Simulation summary

According to ωB97M-V//r²SCAN+rVV10, SiMe3(NMe2) adsorbed on Si(111), with one Cl on each top Si atom (coverage 0.87 per nm², intact) (remark: not checked against measurements) has an adsorption energy (negative if bound) of -0.49 eV. According to ωB97M-V//r²SCAN+rVV10, SiCl4 adsorbed on OH-terminated amorphous Ta2O5 (4.7 OH nm⁻²) (coverage 0.79 per nm², intact) (remark: not checked against measurements; one small patch, and a learned potential made the glass; the surface is metastable, as it has a lower form; at best metastable, as a reacted form is lower in r2SCAN+rVV10) has an adsorption energy (negative if bound) of -0.71 eV. At the RPBE//rev-vdW-DF2 level, CH3CHO adsorbed on CoSi2(110) exposing both Co and Si atoms (remark: the same calculation in rev-vdW-DF2 missed its lab check) shows an adsorption energy E_ads (negative = bound) of -0.93 eV and a formation energy referenced to gas-phase CH4, H2O and H2 of 1.78 eV. At the HSE06-D3//r²SCAN+rVV10 level, InCl3 on hydroxylated wurtzite ZnO (10-10) with 3.0 on-top OH, 3.0 bridging OH and 3.0 co-adsorbed H2O molecules per nm² (coverage 0.75 per nm², intact) (remark: not checked against measurements; counts from the monomer, though the vapour can be largely dimers; a bond of the surface opens) shows an adsorption energy (negative if bound) of -2.26 eV. According to r²SCAN+rVV10, SF4 adsorbed on TiN(111), with a full layer of NH in the places of the next N (coverage 1.08 per nm², intact) (remark: not checked against measurements; an idealized termination) has an adsorption energy (negative if bound) of -0.41 eV. At the optB88-vdW//rev-vdW-DF2 level, MoF6 on Mo(110) with 7.1 preadsorbed F atoms per nm² (1.12 nm² cell) (remark: the same calculation in rev-vdW-DF2 missed its lab check on clean surfaces; the layer rearranges into a higher form than its reference, and a lower one may exist; an adsorbed state may be short-lived) shows an adsorption energy E_ads (negative = bound) of -2.07 eV and a change in adsorption energy relative to the clean surface (positive = weaker binding) of 0.74 eV. At the r²SCAN+rVV10 level, neopentane adsorbed on hydroxylated α-Al2O3(0001), with 15.3 bridging OH per nm² (coverage 0.73 per nm², intact) (remark: not checked against measurements) shows an adsorption energy (negative if bound) of -0.38 eV. At the r²SCAN+rVV10 level, CH4 adsorbed on Ru(0001), with a full layer of H in fcc hollows (coverage 0.99 per nm², intact) (remark: not checked against measurements) shows an adsorption energy (negative if bound) of -0.15 eV. According to ωB97M-V//r²SCAN+rVV10, CH3F adsorbate on a hydroxylated monoclinic HfO2(-111) surface with terminal and bridging OH coverages of 2.3 and 2.3 per nm², respectively (coverage 0.76 per nm², intact) (remark: not checked against measurements) has an adsorption energy (negative if bound) of -0.82 eV. At the r²SCAN+rVV10 level, WCl5 on partially silylated alpha-cristobalite SiO2(101) with 2.4 OSiMe3 and 2.4 OH per nm² (coverage 0.61 per nm², intact) (remark: not checked against measurements; distant slab atoms move, so it may depend on the cell's size; one of several forms of this termination) shows an adsorption energy (negative if bound) of -0.89 eV. According to RPBE-D3//r²SCAN+rVV10, WF6 on the fluorinated (111) surface of bixbyite In2O3 carrying 3.4 bridging F atoms per nm² (coverage 0.56 per nm², intact) (remark: not checked against measurements; at best metastable, as a reacted form is lower in r2SCAN+rVV10; a bond of the surface opens) has an adsorption energy (negative if bound) of -0.35 eV. According to RPBE//rev-vdW-DF2, EtCpH* on Ni(111) (EtCpH: 1-ethylcyclopentadiene) (remark: the same calculation in rev-vdW-DF2 missed its lab check) has an adsorption energy E_ads (negative = bound) of 0.06 eV and a formation energy referenced to gas-phase CH4 and H2 of 8.01 eV.